Formula; Case; Functional; Remark; Result
interstitial K atom in porous organosilicate glass (SiCOH) with two methyls per three Si atoms; charge state q = 0, lowest-energy site per supercell, averaged over supercells; r2SCAN; "the glass is a bond-switching model; charge or spin leaves the guest in some cells"; "Bader charge on the K atom 0.42 e; total magnetic moment 1 μ_B"
isolated K atom on substrate-free 1H-MoSe2 single layer with a through-thickness Se divacancy, one Se atom missing from each face at the same lateral site; at its final position after adsorption; r2SCAN+rVV10; -; "Bader charge on the K atom 0.87 e; local magnetic moment on the K atom from Hirshfeld partitioning 0.00 μ_B; total magnetic moment 1 μ_B; shortest K-Se distance 3.57 angstrom; shortest K-Mo distance 3.72 angstrom"
K interstitial in a-Nb2O5; charge state +1, averaged over cells; r2SCAN; a learned potential made the glass; "Bader charge on the potassium (K) atom at the migration transition state 0.82 e; total spin moment at the transition state (TS) of the hop 0 μ_B; nearest-neighbor distance of K at the transition state of migration 2.40 angstrom; saddle-point strain energy of the amorphous network during migration 1.08 eV"
K interstitial in a-CaMgSi2O6; charge state +1, averaged over cells; r2SCAN; a learned potential made the glass; "atoms-in-molecules charge of K in the pre-migration state 0.84 e; N↑ − N↓ in the initial state of migration 0 μ_B; NN distance of K (initial state, IS, of the migration path) 2.59 angstrom; strain energy of the amorphous host at the initial state of the hop 0.90 eV"
K interstitial in a-Zr2Al2O7; charge state +1, averaged over cells; r2SCAN; a learned potential made the glass; "atoms-in-molecules charge of K in the pre-migration state 0.80 e; N↑ − N↓ in the initial state of migration 0 μ_B; NN distance of K (initial state, IS, of the migration path) 2.46 angstrom; strain energy of the amorphous host at the initial state of the hop 1.35 eV"
K adatom on freestanding 1H-MoS2 (monolayer) with one Mo atom substituted by Re; at its final position after adsorption; r2SCAN+rVV10; -; "Bader charge on the K atom 0.91 e; local magnetic moment on the K atom from Hirshfeld partitioning 0.00 μ_B; total magnetic moment 0 μ_B; shortest K-S distance 3.10 angstrom"
interstitial K in a-C:H (36 at.% H); charge state +1, averaged over cells; r2SCAN; the glass is a bond-switching model; "Bader charge on the potassium (K) atom at the migration transition state 0.83 e; total spin moment at the transition state (TS) of the hop 0 μ_B; nearest-neighbor distance of K at the transition state of migration 2.19 angstrom; saddle-point strain energy of the amorphous network during migration 0.44 eV"
an extra K atom in amorphous SiO2 with one OH group to six Si; charge +1, mean over cells; r2SCAN; the glass is a bond-switching model; "Bader charge on the potassium (K) atom at the migration transition state 0.90 e; total spin moment at the transition state (TS) of the hop 0 μ_B; nearest-neighbor distance of K at the transition state of migration 2.48 angstrom; saddle-point strain energy of the amorphous network during migration 0.54 eV"
one K atom on free-standing monolayer 1T-PtS2 with one S vacancy in the upper face; where it lands from below; r2SCAN+rVV10; -; "Bader charge on the K atom 0.89 e; local magnetic moment on the K atom from Hirshfeld partitioning 0.00 μ_B; total magnetic moment 1 μ_B; shortest K-S distance 3.10 angstrom; shortest K-Pt distance 3.53 angstrom"
K interstitial in a-Al2SiO5; charge state +1, averaged over cells; r2SCAN; a learned potential made the glass; "atoms-in-molecules charge of K in the pre-migration state 0.86 e; N↑ − N↓ in the initial state of migration 0 μ_B; NN distance of K (initial state, IS, of the migration path) 2.53 angstrom; strain energy of the amorphous host at the initial state of the hop 0.45 eV"